DFT results

| Compound | Symmetry | Method | Remark | K/μ | Longitudinal wave speed cL [km/s] | Transverse sound velocity [km/s] | Mean sound velocity vm [km/s] | Debye temp. [K] | Minimum lattice thermal conductivity κ_min [W/mK] |
|---|---|---|---|---|---|---|---|---|---|
| Ba2ZrVO6 | I4/mmm | r²SCAN+U | - | 1.61 | 6.94 | 4.04 | 4.48 | 560 | 1.5 |
| CaLaPtAg | Amm2 | r2SCAN | metallic, and in good metals electrons carry most of the heat | 2.77 | 3.41 | 1.68 | 1.89 | 191 | 0.43 |
| Ni3IrGe4 | Pm | r2SCAN | metallic, and in good metals electrons carry most of the heat | 2.15 | 5.14 | 2.75 | 3.08 | 381 | 1.0 |
| CaPtSi | P21/c | r2SCAN | metallic, and in good metals electrons carry most of the heat | 1.82 | 3.92 | 2.21 | 2.46 | 270 | 0.63 |